Computed values

| crystal | case | functional | avg. bond length (stretching bonds) [Å] |
|---|---|---|---|
| alpha-cristobalite SiO2 (101) surface carrying 4.9 × 10¹⁴ single silanols/cm² | band of the O-H stretch of weakly hydrogen-bonded OH bonded to Si (one mode per cell) at the reacting site before the step O-H* + InMe3 → O-InMe2* + CH4, simulation cell of 1.6 nm² | rev-vdW-DF2 | 0.981 |